Calculated properties

Crystal; Space group; Method; Remark; Result
HfTiNb8; Cmmm, no. 65; PET-MAD-S 1.6 (machine-learned potential); -; "G_H 14.79 GPa; E_VRH 42.50 GPa; ω_max(Γ) of the simulation cell 208.2 1/cm; energy of mixing ΔE_mix (reference states: TiNb4 and HfNb4, both in space group Fmmm) -3.497 meV/atom; Poisson's ratio ν_H in the Hill approximation 0.437; v_L (polycrystal) 3.891 km/s"
AlGa2P2Sb; Cm, no. 8; PET-OMAD-S (machine-learned potential); -; "G_H 38.79 GPa; E_VRH 97.82 GPa; Poisson's ratio ν_H in the Hill approximation 0.261; Vickers hardness predicted by an empirical model 5.857 GPa; v_L (polycrystal) 5.294 km/s; v_t (polycrystal) 3.010 km/s"
PrInSe2; Amm2, no. 38; PET-OMat-S (machine-learned potential); -; "G_H 29.49 GPa; E_VRH 75.12 GPa; Poisson's ratio ν_H in the Hill approximation 0.273; v_L (polycrystal) 3.812 km/s; v_t (polycrystal) 2.129 km/s; θ_D from elastic constants 237.0 K"
SrBaSi; P42/mmc, no. 131; PET-OMat-S (machine-learned potential); -; "G_H 12.01 GPa; E_VRH 30.86 GPa; second-order elastic constant C11 40.40 GPa; second-order elastic constant C12 23.22 GPa; second-order elastic constant C13 8.05 GPa; second-order elastic constant C33 55.19 GPa"
MnGaAl; P42/mmc, no. 131; HSE06; doubtful; "G_H 41.75 GPa; E_VRH 101.8 GPa; second-order elastic constant C11 146.3 GPa; second-order elastic constant C12 -18.88 GPa; second-order elastic constant C13 39.91 GPa; second-order elastic constant C33 140.3 GPa"
BaSrIn2; P4/mmm, no. 123; PET-MAD-S 1.6 (machine-learned potential); -; "G_H 17.61 GPa; E_VRH 43.49 GPa; second-order elastic constant C11 38.66 GPa; second-order elastic constant C12 22.36 GPa; second-order elastic constant C13 19.79 GPa; second-order elastic constant C33 44.80 GPa"
Sc3Cu3SiGe2; P-62m, no. 189; PET-OMat-S (machine-learned potential); -; "G_H 69.71 GPa; E_VRH 172.1 GPa; second-order elastic constant C11 181.4 GPa; second-order elastic constant C12 59.59 GPa; second-order elastic constant C13 74.66 GPa; second-order elastic constant C33 191.5 GPa"
HgBeS2; Cm, no. 8; PET-OMat-S (machine-learned potential); -; "G_H 32.20 GPa; E_VRH 83.23 GPa; Poisson's ratio ν_H in the Hill approximation 0.293; v_L (polycrystal) 4.365 km/s; v_t (polycrystal) 2.363 km/s; θ_D from elastic constants 290.7 K"
Cd2InPN4; Pmn21; PBEsol; -; "G_H 60.36 GPa; E_VRH 159.9 GPa; Poisson's ratio ν_H in the Hill approximation 0.324; v_L (polycrystal) 5.894 km/s; v_t (polycrystal) 3.006 km/s"
TaMn; Pm-3m, no. 221; PET-OMAD-S (machine-learned potential); -; "G_H 100.1 GPa; E_VRH 263.1 GPa; second-order elastic constant C11 439.7 GPa; second-order elastic constant C12 135.0 GPa; second-order elastic constant C44 75.06 GPa; Poisson's ratio ν_H in the Hill approximation 0.315"
Na2MnGeS4; I-4, no. 82; PET-OMat-S (machine-learned potential); -; "G_H 7.42 GPa; E_VRH 20.62 GPa; ω_max(Γ) of the simulation cell 382.3 1/cm; Poisson's ratio ν_H in the Hill approximation 0.389; v_L (polycrystal) 3.971 km/s; v_t (polycrystal) 1.691 km/s"
TiCo3B; Pm-3m, no. 221; HISS; -; "G_H 130.3 GPa; E_VRH 337.2 GPa; second-order elastic constant C11 536.9 GPa; second-order elastic constant C12 139.4 GPa; second-order elastic constant C44 97.65 GPa; Poisson's ratio ν_H in the Hill approximation 0.293"
PdPtAs4; P21/c, no. 14; PET-OMAD-S (machine-learned potential); -; "G_H 66.67 GPa; E_VRH 170.7 GPa; ω_max(Γ) of the simulation cell 267.8 1/cm; energy of mixing ΔE_mix (reference states: PtAs2 and PdAs2, both in space group Pa-3) -1.512 meV/atom; Poisson's ratio ν_H in the Hill approximation 0.281; v_L (polycrystal) 4.854 km/s"
Ca3WO6; C2/m, no. 12; PET-MAD-S 1.6+D3(BJ) (machine-learned potential); -; "G_H 56.11 GPa; E_VRH 147.5 GPa; Poisson's ratio ν_H in the Hill approximation 0.315; v_L (polycrystal) 6.353 km/s; v_t (polycrystal) 3.304 km/s; θ_D from elastic constants 469.1 K"
CdZn3Si2O8; R-3m; PET-OMAD-S (machine-learned potential); -; "G_H 64.79 GPa; E_VRH 174.4 GPa; second-order elastic constant C11 294.1 GPa; second-order elastic constant C12 138.3 GPa; second-order elastic constant C13 141.3 GPa; second-order elastic constant C33 265.4 GPa"
RuPt; P4/mmm; PET-OMAD-S (machine-learned potential); -; "G_H 162.6 GPa; E_VRH 413.4 GPa; ω_max(Γ) of the simulation cell 206.5 1/cm; alloy formation energy referenced to the Fm-3m phases of platinum and ruthenium 23.59 meV/atom; Poisson's ratio ν_H in the Hill approximation 0.271; v_L (polycrystal) 5.454 km/s"
BaZnAsF; P4/nmm; PET-OMAD-S (machine-learned potential); -; "G_H 28.57 GPa; E_VRH 72.32 GPa; second-order elastic constant C11 100.7 GPa; second-order elastic constant C12 26.61 GPa; second-order elastic constant C13 36.22 GPa; second-order elastic constant C33 68.13 GPa"
MgLaAg2Zn2; P-3m1, no. 164; SevenNet-0 (machine-learned potential); -; "G_H 13.94 GPa; E_VRH 38.44 GPa; second-order elastic constant C11 88.58 GPa; second-order elastic constant C12 48.31 GPa; second-order elastic constant C13 37.20 GPa; second-order elastic constant C33 64.28 GPa"
Mo6PtGa; Pm-3; PBEsol; -; "G_H 123.4 GPa; E_VRH 321.1 GPa; second-order elastic constant C11 508.6 GPa; second-order elastic constant C12 150.2 GPa; second-order elastic constant C44 95.71 GPa; Poisson's ratio ν_H in the Hill approximation 0.301"
Cd2MgSTe2; Cm, no. 8; PET-OMAD-S (machine-learned potential); -; "G_H 13.91 GPa; E_VRH 37.70 GPa; Poisson's ratio ν_H in the Hill approximation 0.355; v_L (polycrystal) 3.552 km/s; v_t (polycrystal) 1.685 km/s; θ_D from elastic constants 181.0 K"
Sn2Pb2S3Se; Cm, no. 8; PBEsol; -; "G_H 30.85 GPa; E_VRH 78.00 GPa; ω_max(Γ) of the simulation cell 215.8 1/cm; Poisson's ratio ν_H in the Hill approximation 0.264; v_L (polycrystal) 3.767 km/s; v_t (polycrystal) 2.132 km/s"
InAl3BP5; R3m, no. 160; PET-OMat-S (machine-learned potential); -; "G_H 42.53 GPa; E_VRH 108.7 GPa; second-order elastic constant C11 132.8 GPa; second-order elastic constant C12 52.36 GPa; second-order elastic constant C13 46.58 GPa; second-order elastic constant C33 184.8 GPa"
MoRuRhPt; Pmmm, no. 47; PET-OMat-S (machine-learned potential); -; "G_H 153.4 GPa; E_VRH 387.9 GPa; Poisson's ratio ν_H in the Hill approximation 0.264; v_L (polycrystal) 5.830 km/s; v_t (polycrystal) 3.302 km/s; θ_D from elastic constants 447.3 K"
CsTaF6; Fm-3m, no. 225; PBEsol; -; "G_H 3.70 GPa; E_VRH 10.08 GPa; second-order elastic constant C11 31.88 GPa; second-order elastic constant C12 2.47 GPa; second-order elastic constant C44 0.68 GPa"
NaLiAgBi; F-43m, no. 216; PET-MAD-S 1.6 (machine-learned potential); -; "G_H 18.13 GPa; E_VRH 46.84 GPa; second-order elastic constant C11 48.09 GPa; second-order elastic constant C12 32.23 GPa; second-order elastic constant C44 31.22 GPa; Poisson's ratio ν_H in the Hill approximation 0.292"
InAl2NAs2; Cm, no. 8; SevenNet-0 (machine-learned potential); doubtful: it relaxed to a cell whose proportions differ from the given one's by over 8%; "G_H 20.98 GPa; E_VRH 57.22 GPa; Poisson's ratio ν_H in the Hill approximation 0.364; Vickers hardness predicted by an empirical model 3.168 GPa; v_L (polycrystal) 4.557 km/s; v_t (polycrystal) 2.109 km/s"
In3Ga3Sb2As4; Cm, no. 8; PBEsol; -; "G_H 28.81 GPa; E_VRH 73.55 GPa; ω_max(Γ) of the simulation cell 242.8 1/cm; Poisson's ratio ν_H in the Hill approximation 0.276; Vickers hardness predicted by an empirical model 4.350 GPa; v_L (polycrystal) 4.088 km/s"
LiAuTe; P63mc; PET-MAD-S 1.6 (machine-learned potential); -; "G_H 11.88 GPa; E_VRH 33.15 GPa; second-order elastic constant C11 75.44 GPa; second-order elastic constant C12 55.04 GPa; second-order elastic constant C13 29.65 GPa; second-order elastic constant C33 95.27 GPa"
Ca6SnS8; Fm-3m; PET-OMat-S (machine-learned potential); -; "G_H 32.52 GPa; E_VRH 80.11 GPa; second-order elastic constant C11 102.8 GPa; second-order elastic constant C12 23.26 GPa; second-order elastic constant C44 28.42 GPa; Poisson's ratio ν_H in the Hill approximation 0.232"
Zr8Co2NiPd; P422, no. 89; PET-OMat-S (machine-learned potential); -; "G_H 18.52 GPa; E_VRH 52.63 GPa; ω_max(Γ) of the simulation cell 205.8 1/cm; energy of mixing ΔE_mix (reference states: Zr4CoNi and Zr4CoPd, both in space group I422) -5.994 meV/atom; Poisson's ratio ν_H in the Hill approximation 0.421; v_L (polycrystal) 4.282 km/s"
V3Mo3N4; P4mm, no. 99; PET-OMat-S (machine-learned potential); -; "G_H 118.6 GPa; E_VRH 311.6 GPa; second-order elastic constant C11 454.2 GPa; second-order elastic constant C12 243.1 GPa; second-order elastic constant C13 163.3 GPa; second-order elastic constant C33 460.9 GPa"
Sr4PbO5; I4; SevenNet-l3i5 (machine-learned potential); -; "G_H 44.61 GPa; E_VRH 111.9 GPa; second-order elastic constant C11 141.6 GPa; second-order elastic constant C12 49.23 GPa; second-order elastic constant C13 41.48 GPa; second-order elastic constant C33 134.8 GPa"